Computed values

When gaseous MoCl3Br2 (name: dibromotrichloromolybdenum) is calculated with ωB97M-V without VV10//ωB97X-D3(BJ) (remark: not checked against measurements), the mean static electronic polarisability is 20.5 Å³.
When the gas-phase addition RuOF4 + H2O → Ru(OH)2F4 is calculated with transition-state theory with Eckart tunneling on ωB97M-V//ωB97X-D3(BJ) (remark: not checked against measurements; spin-contaminated; needs a change of spin, so may be far slower; may be far slower at low pressure), the log_10(reactive collisions/total collisions) at 100 °C for the triplet path in the high-P limit is -18.8, the log_10(reactive collisions/total collisions) at 200 °C for the triplet path in the high-P limit is -15.6, the log_10(reactive collisions/total collisions) at 300 °C for the triplet path in the high-P limit is -13.4 and the log_10(reactive collisions/total collisions) at 400 °C for the triplet path in the high-P limit is -11.8.
When the aqueous cleavage of the Ge-H bond of Ge(SiH3)2F-H (a cluster model of SiGe) by water (3 further explicit waters, in pure water, associative path) is calculated with LC-ωPBE-D3(BJ)/SMD//B3LYP-D4 (remark: this method missed its lab check), the ΔG of the reactant complex vs. separated reactants (25 °C) is 16.8 kJ mol⁻¹, the Gibbs free energy of the intermediate (adduct) relative to the separated reactants at 25 °C is 15.8 kJ mol⁻¹, the relative Gibbs free energy of transition state 2 at 25 °C (Ge–H bond cleavage plus 4 H transfers, separated reactants = 0) is 134.5 kJ mol⁻¹ and the G_rel of the product complex (25 °C, reference: infinitely separated reactants) is 5.7 kJ mol⁻¹.
We ran r²SCAN on a Zn atom (bonded to 4 O; 3.67 Å from the defect) at an O vacancy holding one H (charge +1; as H on metal; the missing O was bonded to 2 In and 2 Zn; nearest metals Zn at 1.7 Å, In at 2.3 Å, Zn at 2.4 Å, In at 2.8 Å and Zn at 4.3 Å) in InGaZnO4 (amorphous, low density, 5.24 g/cm³) (remark: not checked against measurements; a learned potential made the glass; includes a lasting rearrangement of the glass; without the cell's charged background, about 0.2 eV higher per unit of positive charge; with the core hole its sign may differ) and found that its Zn 1s binding energy shift in the initial-state approximation, relative to the Zn mean in the pristine film is 0.67 eV and its initial-state Zn 1s core-level binding energy shift relative to the same atom in the defect-free structure is 0.00 eV.
When the reaction Ir(cod)* → Ir(cyclo[CCH2CH2CHCHCH2CH2CH])* + H* on Ir(111) (cod: 1,5-cyclooctadiene) is calculated with optB88-vdW//rev-vdW-DF2 (remark: the same calculation in rev-vdW-DF2 missed its lab check), the activation energy from the adsorbed reactant is 0.84 eV.
When the Cu(i)-C(Si) associate in α-quartz silica (charge +2, spin 1/2, about C1 symmetry, nucleus: Si with 4 O at 1.59 to 1.68 Å and 1 Cu at 2.61 Å, 2.61 Å from the atom with the most spin) is calculated with PBEsol on HSE06 geometries (remark: the isotropic part lacks core polarization), the ²⁹Si isotropic hyperfine coupling constant is 10.8 MHz and the anisotropic ²⁹Si hyperfine constant b (A∥ = a + 2b) is -0.68 MHz.
We ran rev-vdW-DF2//r2SCAN+rVV10 on the etch step CH3F(g) → CH3 (on 1 N) + F (on 1 Al) (CH3F breaking its C-F bond) on AlN(10-10) (clean surface) (0.93 nm² supercell) (remark: not checked against measurements) and found that its E(TS) − E(adsorbed reactants) is 0.78 eV, its ΔE‡ measured from the separated reactants is -0.06 eV and its reverse barrier height is 3.51 eV.
When Cl_O in amorphous In-Ga-Zn-O (In:Ga:Zn = 1:1:4) (charge +1, as a chloride ion, with Cl bonded to Zn at 2.29 Å, In at 2.59 Å, Zn at 2.73 Å) is calculated with r²SCAN (remark: a learned potential made the glass), the highest harmonic frequency from a partial Hessian of the defect atoms only is 261 cm-1 and the Bader charge of that Cl is -0.65 e.
When the initial uptake of HfCl4 after the inhibitor (dimethylamino)trimethylsilane (100 Pa; a layer with a one-molecule gap in each cell wherever it stays) on bare Cu(111) versus amorphous SiO2 with 4.1 OH per nm² (precursor at 10 Pa) is calculated with transition-state theory on optB88-vdW//r2SCAN+rVV10 (no better than guessing on published processes) (remark: r2SCAN+rVV10 missed its lab check on sticking probabilities; first steps on ideal surfaces, not a film's selectivity; one patch of a glass that a learned potential made; the limits are for a further step that takes 1 s or no time; the slab has a lower form; this approach missed its lab check on selectivity; uptake on SiO2 may be too high), the lower limit of log_10[R_uptake(Cu(111))/R_uptake(SiO2)] at 150 °C is -7.7, the lower limit of log_10[R_uptake(Cu(111))/R_uptake(SiO2)] at 250 °C is -8.6, the upper bound on log10 of the uptake-rate ratio, Cu(111) to SiO2, at 150 °C is 0.4 and the upper bound on log10 of the uptake-rate ratio, Cu(111) to SiO2, at 250 °C is 1.0.
When Ge on Si's site next to interstitial H in diamond cubic Si (Fd-3m) (charge 0, spin 1/2, about C3v symmetry, nucleus: Si with 4 Si at 2.34 to 2.36 Å, 8.15 Å from the atom with the most spin, mean of 3 alike) is calculated with DD-PBE0 on HSE06 geometries (remark: this charge is never the stable one; probably depends on the cell's size), the spin-up minus spin-down electron count in the atom's Voronoi cell is 0.010 electrons.
We ran r2SCAN on r2SCAN+rVV10 geometries on the reaction Al-N + H2O → Al-OH + H-N of one molecule with one Al-N bond in a-Al3O3N (single typical site, bond length 1.78 Å, target Al coordination: 2 O and 2 N, leaving N coordination: 4 Al, angles to the bond at N: 94°, 110°, 116°) (remark: barely checked against measurements; a learned potential made the glass; other bonds change too; probably about 0.2 eV too low, to judge by coupled cluster on molecules; the search is unsure in glasses with a metal; the attacked bond doesn't fully break; a higher saddle may lie on the way) and found that its transition state energy E_TS (referenced to the free gas and pristine glass) is 1.76 eV and its energy barrier relative to the most stable pre-reaction complex at the bond is 1.15 eV.
We ran LAK on r2SCAN geometries on an O atom (bonded to 1 In, 1 Ga and 2 Zn; 2.97 Å from the defect) at an O vacancy (charge 0; the missing O was bonded to 1 Ga and 3 Zn; nearest metals Zn at 1.4 Å, Ga at 1.6 Å, Zn at 2.0 Å, Zn at 2.0 Å and Ga at 3.1 Å) in In-Ga-Zn oxide (amorphous, 1:3:2 metal atomic ratio) (remark: such values missed their lab check; a learned potential made the glass) and found that its ¹⁷O quadrupole coupling constant (C_Q) is -2.69 MHz.
When the Mg(Si)-Cl(C) associate in 4H-silicon carbide (4H polytype, charge -1, C1 symmetry, local vibrational mode: the only one, mostly of atoms other than the defect's Mg) is calculated with HSE06 at r2SCAN's lattice (remark: may lie within the host's longitudinal optical band), the ω_harm is 972 cm-1.
We ran ωB97X-D3(BJ) on gaseous HOCO⁻ (singlet, anion of: hydroxyformyl radical) and found that its stockholder (Hirshfeld) charge on the OH group is -0.27 e, its net Hirshfeld charge on the C atom is -0.29 e and its q_Hirshfeld of the O atom not bonded to H is -0.44 e.
When the RuCl(CO)2* → RuCl(CO)* + CO* step on ruthenium/silicon-terminated CsCl-type RuSi(110) is calculated with harmonic transition-state theory on RPBE//rev-vdW-DF2, the log10 of the rate constant of the forward reaction in s⁻¹ at 200 °C is 2.9, the log10 of the rate constant of the forward reaction in s⁻¹ at 300 °C is 4.6, the log10 of the rate constant of the forward reaction in s⁻¹ at 400 °C is 5.8 and the log10 of the reverse rate coefficient in s⁻¹ per surface site at 300 °C, for unit coverages of the reacting species is 2.9.
We ran RPBE on rescaled rev-vdW-DF2 geometries on Zn substituting for one Ir atom at a depth of 4.4 Å in Al/Ir-terminated IrAl(110) (remark: the same calculation in rev-vdW-DF2 missed its lab check on pure metals) and found that its formation energy of substitutional Zn on the Ir site (referenced to the elemental solids) is 1.97 eV.
We ran HSE on Cu migration by the interstitial mechanism in monoclinic ZrO2 (P21/c) (path: the lowest for long-range travel, charge +2) (remark: a rival form or path lies close; the supercell may bias an open shell's anisotropy; not checked against measurements) and found that its lowest principal component of the activation elastic dipole tensor, transition state minus the orientation average of the ground state (positive if the crystal expands) is -3.3 eV, its intermediate principal component of the activation elastic dipole, saddle point minus orientation-averaged ground state (positive if it expands the crystal) is 15.1 eV and its largest principal value of the saddle-point elastic dipole tensor relative to the orientationally averaged ground-state dipole tensor (positive for lattice expansion) is 22.9 eV.
When In-doped wurtzite AlN with In on 25% of cation sites (no applied stress, one SQS realization with cell contents Al36In12N48) is calculated with GGA-PBEsol (remark: the same calculation in r2SCAN+rVV10 missed its lab check), the basal-plane high-frequency permittivity ε_∞,11, 3 ∥ c is 5.23 and the ε_∞,∥ is 5.48.
We ran r2SCAN+rVV10 on interstitial vanadium inside the layer in free-standing monolayer 2H-MoTe2 (remark: such values missed their lab check) and found that its donor level (0/+) above E_v is 0.55 eV, its donor level (0/+) below E_c is 0.62 eV, its position of the +1/0 defect transition level relative to E_vac is -4.52 eV, its acceptor level (-/0) above E_v is 1.31 eV, its acceptor level (-/0) below E_c is -0.13 eV and its position of the 0/-1 defect transition level relative to E_vac is -3.77 eV.
When Al(CH3)3Cl_ads on rhodium (111) is calculated with r2SCAN+rVV10//rev-vdW-DF2 (remark: the same calculation in rev-vdW-DF2 missed its lab check; a pose with a barely broken bond is lower; some starts fell apart, so it may be short-lived; the slab's lower magnetic state isn't used), the formation energy relative to Al(s), CH4(g), HCl(g) and H2(g) is -0.45 eV.
We ran harmonic transition-state theory on r2SCAN+rVV10//rev-vdW-DF2 on the reaction CH3C* + O* → CH2C* + OH* on the Mo(111) surface (remark: the same calculation in rev-vdW-DF2 missed its lab check on barriers) and found that its log10 of the forward rate constant in site⁻¹ s⁻¹ at 200 °C and unit coverages is 3.6, its log10 of the forward rate constant in site⁻¹ s⁻¹ at 300 °C and unit coverages is 5.2, its log10 of the forward rate constant in site⁻¹ s⁻¹ at 400 °C and unit coverages is 6.3 and its log10 of the reverse rate coefficient in s⁻¹ per surface site at 300 °C, for unit coverages of the reacting species is 7.5.
We ran RPBE ΔSCF on r2SCAN+rVV10 geometries on an S atom (in SH; bonded to H, and to 3 Ru of the surface) of the adsorbed product of the step H2S → SH* + H* (H2S dissociates at a bond to H) on O-precovered Ru(0001) (0.25 ML, hcp sites, 2×2) (coverage 0.99 × 10¹⁴ cm⁻²) (remark: not checked against measurements; the product may have lower forms) and found that its ΔBE(S 2p3/2) vs. S bonded to 2 H in gas-phase H2S, after adding the work function Φ of the adsorbate-free surface is -2.64 eV.
We ran r2SCAN on HSE06 geometries on C on N's site next to Ge on Si's site in β-Si3N4 (P63/m) (charge 0, spin 1/2, on the N site with 3 Si at a mean 1.73 Å, about Cs symmetry, nucleus: N with 3 Si at 1.73 Å, 2.85 Å from the atom with the most spin, mean of 2 alike) (remark: in a test radical the isotropic part was over 25% off the all-electron value) and found that its isotropic hyperfine parameter A_iso of ¹⁴N is 2.76 MHz and its nitrogen-14 anisotropic hyperfine parameter (A∥ − a)/2 is 1.01 MHz.
When an O atom (bonded to 3 Ga; 3.59 Å from the defect) at an O vacancy (charge 0; the missing O was bonded to 3 Ga; nearest metals Ga at 1.4 Å, Ga at 1.5 Å, Ga at 2.1 Å, Ga at 3.2 Å and Ga at 3.3 Å) in amorphous ternary oxide containing gallium and zinc in a mole ratio of 5 to 1 is calculated with HSE06 on r2SCAN geometries (remark: such values missed their lab check; a learned potential made the glass), the ¹⁷O quadrupole coupling constant (C_Q) is 6.43 MHz.